Simulation summary

Formula  Space group  Theory  Remark  ΔH<sub>f</sub> [eV atom⁻¹]
Ti8CuAgZn2  I4/mmm  TM  doubtful: it includes the strain energy of another functional's geometry  -0.11
CrSc<sub>2</sub>CuO<sub>6</sub>  C2/m  DFT (r2SCAN)  -  -2.61
InScSe<sub>2</sub>O<sub>6</sub>F<sub>2</sub>  Pm  DFT (r2SCAN)  -  -2.02
ZnAgCsTe<sub>2</sub>  I-4m2  BLYP  doubtful: it includes the strain energy of another functional's geometry  -0.57
GaK<sub>4</sub>I<sub>5</sub>  I4  MACE-MPA-0 (machine-learned potential)  -  -1.39
Y3LuAg2O4  Amm2  DFT (r2SCAN)  -  -2.65
CuRb<sub>2</sub>Cs<sub>3</sub>Sb<sub>2</sub>  R-3m  r2SCAN+D3(BJ)-ATM  -  -0.51
Zn<sub>3</sub>HgCd<sub>2</sub>Te<sub>6</sub>  P3m1  optB86b-vdW  -  -0.32